Simulation summary

Pb6S5(110) surface [C2/m], 11.8 Å film; DFT-LDA; work function Φ 3.62 eV
Au3Cu(001) surface [Pmmn], 9.8 Å film; HSE12s; work function Φ 4.96 eV
TiTaMoCo(110) surface [F-43m], 6.5 Å film; N12; work function Φ 4.21 eV
Ti6Al2O, (0001) film, about 9 Å thick (on the ordered crystal's own axes); DFT-LDA; work function Φ 4.68 eV
Ni3AgSn2Bi(010) surface [Cm], 6.3 Å film; GGA-PBEsol; work function Φ 4.44 eV
Ag, (311) film, about 10 Å thick; HSE06 hybrid DFT; work function Φ 4.05 eV
IrRhZnSn [F-43m], (110) surface, 11.0 Å film; TM; work function Φ 4.89 eV
TiPo(10-10) surface [P6_3/mmc], 12.9 Å film; DFT-LDA; work function Φ 3.91 eV